Computed values

Task: estimate the r2SCAN+SOC result for TiMo2Pt2Al3 in P4mm, #99.
Answer: D(E) averaged from about 0.2 eV below to about 0.2 eV above E_F 0.487 states/eV per atom

Task: estimate the r2SCAN+SOC result for Hf2Nb2Cu in I4/mmm, #139.
Answer: D(E) averaged from about 0.2 eV below to about 0.2 eV above E_F 0.886 states/eV per atom

Task: estimate the MS0 result for Ti3TaN in Pm-3m, #221.
Answer: D(E) averaged from about 0.2 eV below to about 0.2 eV above E_F 0.530 states/eV per atom

Task: estimate the SG4 result for LuAlSi2 in P-3m1, #164 (remark: doubtful).
Answer: D(E) averaged from about 0.2 eV below to about 0.2 eV above E_F 0.275 states/eV per atom

Task: estimate the DFT-LDA result for epsilon-Ag3Sn (+2% (001) biaxial strain).
Answer: D(E) averaged from about 0.2 eV below to about 0.2 eV above E_F 0.234 states/eV per atom and mean biaxial stress (tension positive) 2.422 GPa

Q: What does BEEF-vdW give for Bi4Se2S in R-3m (at 3 GPa)?
A: The D(E) averaged from about 0.2 eV below to about 0.2 eV above E_F is 0.122 states/eV per atom.

Q: What does PBEsol+SOC give for LaPt2Mg2 in P4/mmm, #123?
A: The D(E) averaged from about 0.2 eV below to about 0.2 eV above E_F is 0.524 states/eV per atom.

Q: What does HSE06 hybrid DFT give for Mg2YZn4 in I4/mmm, #139?
A: The D(E) averaged from about 0.2 eV below to about 0.2 eV above E_F is 0.310 states/eV per atom.

Q: What does HSE06 hybrid DFT give for Ca2Au in Cmce, #64 ([100] axis strained uniaxially by -0.5%)?
A: The D(E) averaged from about 0.2 eV below to about 0.2 eV above E_F is 0.618 states/eV per atom.

Q: What does DFT-LDA give for V4NiGaC2 in P-6m2, #187?
A: The D(E) averaged from about 0.2 eV below to about 0.2 eV above E_F is 0.618 states/eV per atom.

Q: What does HSEsol give for InGa3NAs3 in Pm, #6 (+3% equibiaxial strain in (010), other strain components zero)?
A: The D(E) averaged from about 0.2 eV below to about 0.2 eV above E_F is 0.024 states/eV per atom, the strain-induced change in total energy is 23.64 meV/atom and the mean biaxial stress (tension positive) is 5.855 GPa.

Task: estimate the WC result for RuAl in Cmme, #67.
Answer: D(E) averaged from about 0.2 eV below to about 0.2 eV above E_F 1.000 states/eV per atom

Q: What does r2SCAN meta-GGA give for CoB in P6_3/mmc, #194?
A: The D(E) averaged from about 0.2 eV below to about 0.2 eV above E_F is 0.182 states/eV per atom, the Fermi velocity averaged over the Fermi surface is 5.517 10⁵ m/s, the direction-averaged Drude plasma frequency is 4.325 eV, the Drude plasma frequency for light polarized in the basal plane is 4.044 eV, the unscreened plasma frequency along c is 4.838 eV and the bulk resistivity × MFP, directional mean is 14.98 10⁻¹⁶ Ω m².

Task: estimate the DFT (PBEsol) result for LaGa2Ge2 in P-3m1.
Answer: D(E) averaged from about 0.2 eV below to about 0.2 eV above E_F 0.391 states/eV per atom, direction-averaged Drude plasma frequency 4.202 eV, Drude plasma frequency for light polarized in the basal plane 4.824 eV, unscreened plasma frequency along c 2.534 eV, bulk resistivity × MFP, directional mean 18.82 10⁻¹⁶ Ω m² and resistivity–mean free path product in the basal plane 14.85 10⁻¹⁶ Ω m²

Experimentally, unstrained MnRh (tetragonal CuAu (L1_0) type, P4/mmm) has an ordered moment of 2.3 μB (for Mn, 77 K, neutron diffraction).
Q: What does HSEsol give for MnRh in Pm-3m, #221 (+2.4% equibiaxial strain in (110), other strain components zero)?
A: The D(E) averaged from about 0.2 eV below to about 0.2 eV above E_F is 0.538 states/eV per atom, the near-E_F spin polarization is 19.80 %, the largest local spin magnetic moment μ_spin is 4.278 μB, the strain-induced change in total energy is 10.79 meV/atom and the mean biaxial stress (tension positive) is 5.640 GPa.

Task: estimate the r2SCAN meta-GGA result for La2ZnSi in Amm2.
Answer: D(E) averaged from about 0.2 eV below to about 0.2 eV above E_F 0.819 states/eV per atom, Fermi velocity averaged over the Fermi surface 2.342 10⁵ m/s, direction-averaged Drude plasma frequency 2.167 eV and bulk resistivity × MFP, directional mean 33.66 10⁻¹⁶ Ω m²

Q: What does MS-PBEl give for CaCuMgSi2 in I-4m2, #119 (at the lattice parameters of CaAgMgSi2)?
A: The D(E) averaged from about 0.2 eV below to about 0.2 eV above E_F is 0.210 states/eV per atom.

Task: estimate the r2SCAN+D3(BJ)-ATM result for Sc3Cu2Zn in P4/mmm, #123 ([110] axis strained uniaxially by +0.5%).
Answer: D(E) averaged from about 0.2 eV below to about 0.2 eV above E_F 0.622 states/eV per atom, strain-induced change in total energy 0.208 meV/atom and σ_uniaxial (tensile > 0) 0.625 GPa

Q: What does DFT-LDA give for Ge5C3 in Cm (+2% biaxial strain in the (001) plane)?
A: The D(E) averaged from about 0.2 eV below to about 0.2 eV above E_F is 0.093 states/eV per atom, the strain-induced change in total energy is 7.521 meV/atom and the mean biaxial stress (tension positive) is 4.388 GPa.

Q: What does BLYP give for Sc2HfO in Cmmm, #65?
A: The D(E) averaged from about 0.2 eV below to about 0.2 eV above E_F is 0.895 states/eV per atom and the Fermi velocity averaged over the Fermi surface is 2.913 10⁵ m/s.

Task: estimate the DFT-LDA result for La2NiInC in P4/mmm.
Answer: D(E) averaged from about 0.2 eV below to about 0.2 eV above E_F 0.957 states/eV per atom

Task: estimate the r2SCAN meta-GGA result for HfNbInC in P-3m1, #164.
Answer: D(E) averaged from about 0.2 eV below to about 0.2 eV above E_F 0.263 states/eV per atom

Q: What does DFT (PBEsol) give for Zn2Y in Fd-3m, #227?
A: The D(E) averaged from about 0.2 eV below to about 0.2 eV above E_F is 0.704 states/eV per atom, the direction-averaged Drude plasma frequency is 4.064 eV and the bulk resistivity × MFP, directional mean is 14.34 10⁻¹⁶ Ω m².

Task: estimate the r2SCAN meta-GGA result for HfMo2Si6 in C222, #21 (remark: doubtful: the average over energy may be far from the value at the Fermi level itself, and can even change the other way).
Answer: D(E) averaged from about 0.2 eV below to about 0.2 eV above E_F 0.232 states/eV per atom

Task: estimate the r2SCAN meta-GGA result for CaAu2Sn2 in I4/mmm.
Answer: D(E) averaged from about 0.2 eV below to about 0.2 eV above E_F 0.319 states/eV per atom

Task: estimate the r2SCAN meta-GGA result for SrRuNiSi2 in I-4m2, #119.
Answer: D(E) averaged from about 0.2 eV below to about 0.2 eV above E_F 0.340 states/eV per atom, direction-averaged Drude plasma frequency 3.948 eV, Drude plasma frequency for light polarized in the basal plane 3.653 eV, unscreened plasma frequency along c 4.479 eV, bulk resistivity × MFP, directional mean 18.78 10⁻¹⁶ Ω m² and resistivity–mean free path product in the basal plane 20.09 10⁻¹⁶ Ω m²

Task: estimate the rMS-RPBEl result for Au2AgIn2Sn in P-4m2, #115.
Answer: D(E) averaged from about 0.2 eV below to about 0.2 eV above E_F 0.344 states/eV per atom

Task: estimate the DFT (PBEsol) result for ScPdCuGe2 in I-4m2, #119 (-3.6% equibiaxial strain in (001), other strain components zero).
Answer: D(E) averaged from about 0.2 eV below to about 0.2 eV above E_F 0.358 states/eV per atom, strain-induced change in total energy 36.54 meV/atom and mean biaxial stress (tension positive) -11.01 GPa

Task: estimate the HSE06 hybrid DFT result for BaAu2Si in Pmmn, #59.
Answer: D(E) averaged from about 0.2 eV below to about 0.2 eV above E_F 0.385 states/eV per atom

Task: estimate the r2SCAN meta-GGA result for Y3AsTe2 in P-3m1, #164 (+0.75% (0001) biaxial strain).
Answer: D(E) averaged from about 0.2 eV below to about 0.2 eV above E_F 0.444 states/eV per atom, strain-induced change in total energy 1.033 meV/atom and mean biaxial stress (tension positive) 0.754 GPa

Task: estimate the PBEsol+SOC result for Sr2PtCu in R3m, #160 (at the lattice parameters of Sr2NiCu).
Answer: D(E) averaged from about 0.2 eV below to about 0.2 eV above E_F 0.738 states/eV per atom

Task: estimate the DFT-LDA result for TaNbPd in P4/nmm, #129.
Answer: D(E) averaged from about 0.2 eV below to about 0.2 eV above E_F 0.754 states/eV per atom